Calculations on ordered In0.75Ga0.25S in Cmmm (with the lattice vectors of In3GaSe4) with revPBE yield a density of states within about 0.2 eV of the Fermi level of 0.302 states/eV per atom.